DFT results

We ran r2SCAN+rVV10 on K3Sr2US6 (space group C2/m) and found that its saturation magnetic polarisation Js is 0.035 T.
We ran r2SCAN+rVV10 on 3R-MoTe2 (space group R3m) and found that its hole effective mass in the ab plane is 1.3 mₑ and its effective mass of holes in the c direction is 1.9 mₑ.
We ran DFT (r2SCAN) on orthorhombic Ta3Ag2TeS6 (space group Amm2, orthorhombic) and found that its interband part of Im ε(ω) at a photon energy of 3 eV is 12 and its interband part of Im ε(ω) at a photon energy of 5 eV is 9.5.
We ran DFT (r2SCAN) on trigonal Zn3Cu2Pt (space group P-3m1, trigonal) and found that its E_f is -0.28 eV/atom.
When tetragonal Rh5Cr2V (space group I4/mmm, tetragonal) is calculated with DFT (r2SCAN), the stiffness coefficient c11 is 406 GPa, the stiffness coefficient c12 is 73.6 GPa, the stiffness coefficient c13 is 162 GPa, the stiffness coefficient c33 is 342 GPa, the stiffness coefficient c44 is 156 GPa and the stiffness coefficient c66 is 76.1 GPa.
When orthorhombic ZnCu3Ca2 (space group Fmmm, orthorhombic) is calculated with DFT (r2SCAN), the 3d orbital population per Cu atom (occupied states) is 9.9, the Cu 3d-band center vs. EF (occupied states) is -3.00 eV, the 3d orbital population per Zn atom (occupied states) is 10 and the Zn 3d-band center vs. EF (occupied states) is -7.52 eV.
We ran DFT (r2SCAN) on hexagonal Ga3Rh2NiTi3 (space group P-62m, hexagonal) and found that its interband part of Im ε(ω) at a photon energy of 0.5 eV is 22, its interband part of Im ε(ω) at a photon energy of 0.75 eV is 31, its interband part of Im ε(ω) at a photon energy of 1 eV is 47, its interband part of Im ε(ω) at a photon energy of 1.25 eV is 41, its interband part of Im ε(ω) at a photon energy of 1.5 eV is 34 and its interband part of Im ε(ω) at a photon energy of 2 eV is 28.
We ran r2SCAN+rVV10 on monoclinic ZnRbCsI4 (space group P2_1/m, monoclinic) and found that its 5p orbital population per Cs atom (occupied states) is 6.0, its centroid of the occupied Cs 5p PDOS (E_VBM = 0) is -7.46 eV, its 4p orbital population per Rb atom (occupied states) is 6.0, its centroid of the occupied Rb 4p PDOS (E_VBM = 0) is -9.96 eV, its 3d orbital population per Zn atom (occupied states) is 10 and its centroid of the occupied Zn 3d PDOS (E_VBM = 0) is -6.02 eV.